Simulation summary

compound & space group & case & method & remark & result \\
\hline
gaseous BHBr & - & name: bromohydridoboron & r2SCAN-D4//ωB97X-D3(BJ) & not checked against measurements & vertical IP 8.73 eV; vertical electron affinity (VEA) 0.37 eV; adiabatic electron affinity (EA_a) 0.65 eV; E(neutral) − E(anion) at the anion's equilibrium geometry 1.29 eV \\
SiO2/Si(001) (model 2) & - & Si dangling bond (backed by three Si, a centre of the Pb family) near the interface, 1.2 Å into the Si from interface 2, total charge 0, reaction: Si-H + HF → Si-F + H2 & HISS + transition-state theory with a kT/h prefactor & one path at one site in one model; more than one step, with one saddle converged; not checked against measurements & common logarithm of the forward rate coefficient in s⁻¹, with zero-point correction, at 125 °C -8.0; common logarithm of the forward rate coefficient in s⁻¹, with zero-point correction, at 400 °C 0.8 \\
amorphous oxide with a metal composition of In:Ga:Zn = 3:2:1 & - & O atom (bonded to 2 In, 1 Ga and 1 Zn; to 2 In and 1 Ga without the defect; 3.04 Å from the defect) at an O vacancy holding two H (charge 0; as two H on metals; the missing O was bonded to 2 In, 1 Ga and 1 Zn; nearest metals Zn at 1.9 Å, Ga at 2.1 Å, In at 2.5 Å, In at 3.1 Å and In at 3.6 Å) & HSE06 on r2SCAN geometries & such values missed their lab check; a learned potential made the glass & oxygen-17 quadrupolar coupling C_Q 3.84 MHz \\
N2O(ads) on TiN(111) with oxygen termination (1 ML, next nitrogen sites) and an H:O ratio of 1:3 in the terminating layer, H being bound to O & - & molecularly adsorbed at 1.08 per nm² & rev-vdW-DF2 & not checked against measurements; an idealized termination; at best metastable, as a reacted form is lower in r2SCAN+rVV10 & adsorbate binding energy Eb (more negative = stronger binding) -0.34 eV \\
Cp/Ru(10-15) & - & 1.69 nm² surface supercell & rev-vdW-DF2 & not checked against measurements; a forced packing, past saturation & ΔEf per adsorbate at 4.7 nm^-2 vs. CH4(g) and H2(g), mean 4.84 eV \\
ZrO2 in the tetragonal P42/nmc structure with Gd replacing 6.25% of the cations, charge-balanced by vacancies on 1.56% of the O sites & - & coherent with the (001) plane of the polar phase at 0% biaxial strain, in its own most stable orientation, one SQS supercell (Zr30Gd2O63) & HSE06 on r2SCAN+rVV10 geometries & not checked against measurements; 4f levels left out & offset of the highest occupied level from that of the polar Pca2_1 film, aligned at the anions -0.13 eV; conduction band edge relative to that of the polar Pca21 film, with levels aligned at the anions 0.46 eV \\
Cu & Fm-3m & [111] tensile test at a constant confining pressure of 8 GPa, other stresses relaxed, stress and strain measured from the hydrostatically compressed state & RPBE & not checked against measurements; in r2SCAN an instability sets in before the peak & theoretical tensile strength, taken at the first true-stress peak 26.3 GPa; engineering tensile strain at peak stress 25 % \\
clean W(110) surface & - & reaction Hf(MeCp)2Me2 → C14H19Hf* + H* (by C-H scission; Hf(MeCp)2Me2 = dimethylbis(methylcyclopentadienyl)hafnium) at a full inhibitor layer of aniline (bound by aniline → C6H6N* + ½ H2; 2.0 per nm²), less one molecule per cell,, 1.48 nm² surface unit cell & r2SCAN+rVV10 & an unconfirmed saddle & reacting C-H distance at the transition state 1.52 Å; reacting H-W distance at the transition state 1.89 Å; reacting C-W distance at the transition state 2.28 Å \\
gas-phase reaction InEt2(hmds) + H2O → InEt2(OH) + SiMe3(NHSiMe3) & - & hmds: bis(trimethylsilyl)amido & transition-state theory on ωB97M-V//PBE0-D3(BJ) & not checked against measurements; the saddle lies below the separated products; the reactants first form a complex; the barrier from the reactants' complex may be much higher & log10 of the reaction frequency per molecule (s⁻¹) in 100 Pa of co-reactant at 200 °C 3.9; log10 of the reaction frequency per molecule (s⁻¹) in 100 Pa of co-reactant at 300 °C 3.6; log10 of the reaction frequency per molecule (s⁻¹) in 100 Pa of co-reactant at 400 °C 3.4 \\
bare Si(100), with buckled dimers (p(2×2)) & - & surface Si atom (bonded to 3 Si, and to F of the adsorbate; 0.3 Å below the adsorbate-free surface's top heavy atom; one of 2 alike) beside reacted XeF2 (split into Xe (with no bond to the surface) and 2 × F (on Si)), coverage 0.85 per nm² & r2SCAN+rVV10 & other products may be lower & shortest Si–Si bond length 2.36 Å; maximum bond distance r_max(Si–Si) 2.41 Å; Si(surface)-F(adsorbate) bond distance 1.61 Å \\
the gas-phase dissociation CuCp(NCMe)⁺ → CuCp + MeCN⁺ & - & NCMe: acetonitrile & ωB97M-V//ωB97X-D3(BJ) & not checked against measurements & ΔE of dissociation at 0 K 6.64 eV \\
SiF2 adsorbate on Mo(111) & - & - & detailed balance with unit sticking on RPBE//rev-vdW-DF2 & the same calculation in rev-vdW-DF2 missed its lab check on binding energies & common logarithm of the desorption rate coefficient k_des in s⁻¹ at 200 °C -7.7; common logarithm of the desorption rate coefficient k_des in s⁻¹ at 300 °C -3.4; common logarithm of the desorption rate coefficient k_des in s⁻¹ at 400 °C -0.4 \\
2H-MoSe2 & - & point defect Si_{i} & HSE06 & a lower state may be missing; this method missed its lab check & transition level ε(2+/0) measured from the VBM 0.34 eV; transition level ε(2+/0) measured down from the CBM 1.07 eV \\
slab model of the orthorhombic Pbcn HfO2 (100) surface (free-standing, 6 cation layers) & - & 1 oxygen per 30 Å² of each face exchanged for 2 fluorine apiece, indices for lattice parameters 4.9, 5.7 and 5.2 Å & one-shot HSE06 on r2SCAN+rVV10 orbitals and geometries & this method missed its lab check; the k-mesh can miss a band edge & ionization energy from the bulk VBM averaged over both surfaces 9.59 eV \\
gaseous WF6(NMe3) & - & name: hexafluoro(trimethylamine)tungsten & PBE0-D3(BJ)//ωB97X-D3(BJ) & not checked against measurements & vertical IP 11.06 eV; adiabatic ionization energy (AIE) with the cation as a loose complex of fragments 7.73 eV; vertical electron affinity (VEA) 1.54 eV; AEA to a weakly bound anionic complex of fragments 2.75 eV; VDE (fragmented anion, loosely held together) 3.65 eV \\
the gas-phase dissociative electron attachment e⁻ + SnMe3(SiMe3) → SnMe2(SiMe3) + CH3⁻ & - & - & PBE0-D3(BJ)//ωB97X-D3(BJ) & not checked against measurements & thermodynamic energy threshold E_thr at 0 K 2.86 eV \\
gas-phase reaction [WO2Cl2]2 → 2 WO2Cl2 & - & - & a collision-limit estimate on PBE0-D3(BJ) & not checked against measurements & common logarithm of an upper bound on the high-pressure-limit rate constant in s⁻¹ at 200 °C 12.4 \\
the gas-phase silylation HfCl4 + SiHCl3 → Hf(SiCl3)Cl3 + HCl & - & - & transition-state theory with Eckart tunneling on ωB97M-V//ωB97X-D3(BJ) & not checked against measurements & log10 of the high-pressure-limit rate constant (cm³ molecule⁻¹ s⁻¹) at 100 °C -42.6; log10 of the high-pressure-limit rate constant (cm³ molecule⁻¹ s⁻¹) at 200 °C -36.6; log10 of the high-pressure-limit rate constant (cm³ molecule⁻¹ s⁻¹) at 300 °C -32.7; log10 of the high-pressure-limit rate constant (cm³ molecule⁻¹ s⁻¹) at 400 °C -29.9 \\
H elimination from adsorbed cyclo[CH(SiH2)CHCHCHCH] to adsorbed cyclo[CH(SiH)CHCHCHCH] plus adsorbed H on the Si-terminated NiSi2(111) surface & - & - & r2SCAN+rVV10//rev-vdW-DF2 & not checked against measurements & ΔE_rxn (species adsorbed separately) 0.00 eV \\
Al3Sc & Pm-3m & F trapped at a vacancy of Sc, F next to 3 Al, including the vacancy's formation, F taken from HF with release of H2, removed Sc referred to the pure element & r2SCAN+rVV10 on rescaled r2SCAN geometries & not checked against measurements & solution energy E_sol excluding zero-point energy 2.28 eV; solution energy E_sol with r²SCAN ZPE 2.21 eV \\
amorphous InGaZnO4 with a low mass density of 5.53 g cm⁻³ & - & Zn atom (bonded to 4 O; 2.70 Å from the defect) at an O vacancy holding one H (charge +1; as H on metal; the missing O was bonded to 1 In, 2 Ga and 1 Zn; nearest metals Ga at 1.7 Å, In at 2.5 Å, Ga at 2.6 Å, Zn at 2.7 Å and Ga at 3.4 Å) & r²SCAN & not checked against measurements; a learned potential made the glass; without the cell's charged background, about 0.2 eV higher per unit of positive charge; with the core hole its sign may differ & ΔEB(Zn 1s, initial state) with respect to the pristine-film Zn average 0.40 eV; initial-state ΔBE(Zn 1s) vs. the same atom without the defect 0.18 eV \\
gas-phase dissociative ionization e⁻ + WOCl4(NHMe2) → WCl4(NHMe2)⁺ + O + 2 e⁻ & - & - & ωB97M-V//ωB97X-D3(BJ) & not checked against measurements & thermodynamic energy threshold E_thr at 0 K 13.07 eV \\
methylated a-SiO2 representing SiOCH, with surface densities of 2.8 nm⁻² for Si-CH3 and 1.4 nm⁻² for OH & - & full inhibitor layer of aniline (bound by aniline → C6H6N* + H*, opening a bond of the surface), 1.45 nm² supercell, coverage of 4.1 molecules/nm² & optB88-vdW//r2SCAN+rVV10 & r2SCAN+rVV10 missed its lab check on layers' densities and losses; one patch of a glass that a learned potential made; sensitive to the site; the slab may have a lower form; this layer may not form & average ΔE of reaction per molecule -0.61 eV \\
phosphosilicate glass (P/Si molar ratio 0.125, simulated as Si32P4O74) & - & reaction Si-O + HBr → Si-Br + H-O of one molecule with one Si-O bond, one bond chosen as representative, 1.62 Å long, coordination 4 O at the attacked Si and 2 Si at the leaving O, angle at that O 148° & rev-vdW-DF2 on r2SCAN+rVV10 geometries & the same calculation in r2SCAN+rVV10 missed its lab check on reaction energies; the glass is a bond-switching model & product-state energy with the free molecule plus empty glass as the zero of energy (negative = more stable) 1.19 eV \\